Within LAK on r2SCAN geometries, Ta_Ga-doped α-Ga$_2$O$_3$ (R-3c) at 3.12% Ga-site occupancy (1.3×10^21 cm^-3) (neutral dopants repeated periodically, r2SCAN lattice constants of the undoped host, site symmetry 1, SOC neglected) (remark: not checked against measurements; another form is close in energy, and other methods may prefer it; one dopant per cell can't show mixed charge states) is found to have a ratio of free-electron concentration to dopant concentration of 1.
A Zn atom (bonded to 4 O; 3.18 Å from the defect) at interstitial H (charge +1; as a hydroxyl; nearest metals Zn at 2.3 Å, Zn at 2.4 Å, Zn at 2.6 Å, Zn at 2.7 Å and Zn at 2.8 Å) in a-InZnO (In:Zn = 1:5) was studied in r2SCAN meta-GGA (remark: not checked against measurements; a learned potential made the glass; includes a lasting rearrangement of the glass; without the cell's charged background, about 0.2 eV higher per unit of positive charge; with the core hole its sign may differ), where its Zn 1s binding energy shift without final-state effects, relative to the Zn average in the defect-free film equals -0.16 eV and its initial-state Zn 1s core-level binding energy shift relative to the same atom in the defect-free structure equals 0.00 eV.
Atomic iodine adsorbed on the (0001) surface of Ru (P6$_3$/mmc) (unreconstructed stepped (01$\bar{1}$9) slab, B-type steps (close-packed, triangular microfacet) alternating with A-type, terraces 10.5 Å wide on average, I adatom on an hcp site at the centre of the terrace, 3-fold coordinated by terrace Ru, 8.1 Å of step per adatom) was studied in RPBE on rescaled PBEsol geometries (remark: not checked against measurements), where its E − E(most stable terrace site) equals 0.07 eV.
the gas-phase ligand exchange between Rh(hfac)(CO)2 and AlCl3 yielding RhCl(CO)2 and Al(hfac)Cl2 (hfac: hexafluoroacetylacetonate) was studied in PW6B95-D3(BJ)//ωB97X-D3(BJ) (remark: not checked against measurements), where its H(TS) − ΣH(isolated starting reactants) at 298 K for step 2 of 2 on the singlet path equals -96.4 kJ mol⁻¹.
Within PBEsol on r2SCAN geometries, Sb on N's site in Ta5N6 (P63/mcm) (remark: not checked against measurements) is found to have a dissolution energy of Sb with bulk Sb and N$_2$ as reference states of 7.12 eV.
The complex formed by an interstitial Li atom and a Cu-for-Zn substitution in wurtzite OZn (charge +1, spin 1/2, about C1 symmetry, nucleus: O with 4 Zn at 1.96 to 1.98 Å, 4.79 Å from the atom with the most spin) was studied in DD-PBE0 on HSE06 geometries, where its ¹⁷O A$_{iso}$ equals -1.17 MHz, its ¹⁷O anisotropic hfi parameter (A∥ − a)/2 equals -0.60 MHz, its oxygen-17 quadrupole coupling constant (QCC) equals 0.17 MHz and its ∫(ρ↑ − ρ↓) dV over the atom's Voronoi cell equals 0.003 electrons.
Within optB88-vdW//rev-vdW-DF2, CH$_3$CH$_2$O adsorbed on Ir(111) precovered with 2.5 Me-amd per nm² (1.61 nm² cell, Me-amd: N,N'-dimethylacetamidinate) (remark: the same calculation in rev-vdW-DF2 missed its lab check on clean surfaces) is found to have a formation energy w.r.t. CH$_4$(g) + H$_2$O(g) + H$_2$(g) of 1.34 eV.
A Ga atom (bonded to 4 O; 3.52 Å from the defect) at an O vacancy (charge +2; the missing O was bonded to 2 Ga; nearest metals Ga at 2.2 Å, Ga at 2.7 Å, Ga at 2.9 Å, In at 3.4 Å and In at 3.5 Å) in a-InGaO (In:Ga = 1:2) was studied in r2SCAN meta-GGA (remark: not checked against measurements; a learned potential made the glass; without the cell's charged background, about 0.2 eV higher per unit of positive charge; with the core hole its sign may differ), where its Ga 1s binding energy shift without final-state effects, relative to the Ga average in the defect-free film equals 0.21 eV and its initial-state Ga 1s core-level binding energy shift relative to the same atom in the defect-free structure equals 0.08 eV.
Ga-on-As antisite at the Ga core of a Lomer dislocation in AsGa (F$\bar{4}$3m) (Burgers vector 1/2⟨110⟩, line along ⟨110⟩, glide plane (001), core structure: 5/7 ring, one defect per 16.0 Å of line) was studied in HSE06 on r2SCAN geometries (remark: not checked against measurements; the crystal between the cell's cores is strongly sheared), where its equilibrium charge state q at the dislocation core for E$_F$ = E$_{VBM}$ + 47% of E$_g$ equals 0.00 e, its most stable charge state in the bulk with the Fermi level 47% of the way up the gap equals -1 e, its charge transition level ε(+2/0) at the dislocation core, relative to the bulk VBM equals 0.34 eV, its charge transition level ε(0/-1) at the dislocation core, relative to the bulk VBM equals 0.64 eV, its (+1/0) transition level above the bulk valence band maximum for the defect in bulk material equals 0.13 eV and its (0/-1) transition level above the bulk valence band maximum for the defect in bulk material equals 0.33 eV.
Within rev-vdW-DF2 with HSE06 band edges, an interstitial Ag atom in O$_6$Pb$_2$TiZr (R3m) (each chemical potential set to the energy per atom of the pure element) (remark: a lower state may be missing; not checked against measurements) is found to have a midgap formation energy of 2.90 eV and a lowest-formation-energy charge state at midgap of 1 e.
A Ge-for-In substitution in ordered In$_{0.5}$Al$_{0.5}$P (P$\bar{4}$m2) was studied in DD-RSH-CAM (remark: a lower state may be missing; a charge may not be stable; this method missed its lab check), where its acceptor ionization energy (1−/0) equals 2.28 eV and its (1−/0) CTL below the CBM equals 0.09 eV.
Within r2SCAN meta-GGA, a Ga atom (bonded to 4 O at 1.84 to 1.89 Å) in a-GaZnO (Ga:Zn = 1:1) (non-defective cell, melt-quench realization 5) (remark: such values missed their lab check; a learned potential made the glass) is found to have a C_Q(⁷¹Ga) of 35.3 MHz and a quadrupolar asymmetry of 0.17.